Simulation summary

| Crystal | Space group | Theory | Result |
|---|---|---|---|
| C10H20CdN10O10 | P-1 | r2SCAN+rVV10 shifted to the HSE06 gap | long-wavelength index of refraction 1.69; high-frequency dielectric constant ε∞ 2.87; n(589 nm) 1.73; Δn (long-wavelength limit) 0.331; optical anisotropy Δn (589 nm) 0.375; Abbe number (νd) 26 |
| Zn2NiIrO6 | P21/c | r2SCAN+U | electron effective mass mn* (density of states) 4.5 m0; effective density of states for electrons at T = 300 K 2.4e+20 cm^-3; E(next same-spin CB) − E(lowest CB) 0.03 eV; effective mass of holes 4.2 m0; hole DOS effective mass 8.6 m0; effective DOS Nv (T = 300 K) 6.4e+20 cm^-3 |
| CsEr2Ag3Te5 | Cmcm | r2SCAN+rVV10 | first-neighbor distance r(Ag–Te) 2.75 Å; first-neighbor distance r(Er–Te) 3.04 Å; first-neighbor distance r(Cs–Te) 3.77 Å |
| C8H18Cd2Cl4N2O6 | P21/c | r2SCAN+rVV10 | G-modulus 9.7 GPa; Young's modulus 25.6 GPa; Poisson coefficient 0.33; density 2.42 g cm⁻³; bulk modulus (K) 22.0 GPa; universal elastic anisotropy index 3.7 |